| Crystal | Case | Method | Remark | Result |
|---|---|---|---|---|
| zinc-blende ZnS(110), with one H2S for each top Zn, a third of them split into SH and H | band of the S-H stretch of hydrogen-bonded SH2 bonded to Zn (the lower in wavenumber of 2 such; one mode per cell) at the reacting site after the step S-H* + SiMe3(NMe2) → S-SiMe3* + HNMe2, 1.2 nm² cell | rev-vdW-DF2 | not checked against measurements; the product may have lower forms | infrared intensity I_⊥ (per cell, field perpendicular to the surface plane) 1.0 km/mol |
| N at an O vacancy near the interface of SiO2 with Si-strained Si0.75Ge0.25(001) | at a depth of 0.3 Å in the Si0.75Ge0.25 from interface 1 | r2SCAN meta-GGA | one site in one model; not checked against measurements | passivation energy ΔE_pass w.r.t. molecular N2 at E_F − E_VBM = E_g/2 in Si0.75Ge0.25 (< 0 if exothermic) -1.46 eV; ΔE_r of passivation by NH3 releasing 3/2 H2 (ΔE_r < 0 exothermic), E_F = midgap of Si0.75Ge0.25 -0.47 eV |
| a single Zn adatom on TiN(111), with a full layer of F in the places of the next N | - | r2SCAN+rVV10 | an idealized termination | adatom–F bond length (shortest) at the lowest-barrier diffusion transition state 3.26 angstrom; Δz from the clean surface's topmost atom, at the saddle point of the hop with the lowest activation energy 2.93 angstrom; net atomic charge from Bader analysis at the saddle of the easiest hop 0.04 e; adatom local spin magnetic moment, magnitude, by Hirshfeld analysis at the saddle of the minimum-barrier hop 0.00 Bohr magnetons |
| the reaction Al(N(CH3)2)Cl* → AlCl* + N(CH3)2* on Al-terminated D023-ZrAl3(110) | - | rev-vdW-DF2 | - | stretched Al-N bond length in the TS geometry (bond breaking) 3.07 angstrom; transition-state imaginary-mode wavenumber with immobile slab atoms, sign dropped 129 1/cm; net Bader charge of the adsorbate at the transition state -0.97 e; ZPE difference between transition state and initial state -0.04 eV |
| surface-hydroxylated m-ZrO2(001) (7.5 OH_br/nm²) | N atom (in C8H26HfN4; bonded to H, 2 C and Hf) of reacted Hf(NMe2)4 (turned into C8H26HfN4 (with H2 from the slab, on O)), coverage = 0.93/nm2 | r2SCAN ΔSCF on r2SCAN+rVV10 geometries | its lab check passed, but had no case like this; other products may be lower | N 1s BE (vs. E_vac of the adsorbate-free surface, one-point calibration to experiment) 405.28 eV |
| bare β-Ga2O3(010) | ordered monolayer of the phosphonic acid C12H27O3P (R-PO(OH)2 → RPO3H* + H*, R = dodecyl, H* on a surface anion) | r2SCAN+rVV10 on rev-vdW-DF2 geometries | this kind of calculation missed its lab check; at one density or more, protons moved, so the layer isn't quite the equation's product; at one density or more, includes a rearrangement of the surface | coverage Γ of lowest E per molecule (tested at 1.46, 2.91 and 4.37) 1.46 molecules/nm² |
| surface-bound AlFI2 on aluminum-terminated Ni2Al3(10-11) | - | r2SCAN+rVV10//rev-vdW-DF2 | the same calculation in rev-vdW-DF2 missed its lab check on binding energies | free energy of adsorption with harmonic vibrational contributions at 200 °C and 10 Pa -1.55 eV; free energy of adsorption with harmonic vibrational contributions at 300 °C and 10 Pa -1.29 eV; free energy of adsorption with harmonic vibrational contributions at 400 °C and 10 Pa -1.03 eV |
| V_O defect in the vicinity of the interface between a-Al2O3 and the (11-20) surface of ZnO | in ZnO, 2.3 Å from interface 1, bonded to 4 Zn atoms | TASK | one site in one model; the same calculation in HSE06 missed its lab check | energy of the +2/0 transition level relative to the valence-band edge of ZnO 1.18 eV |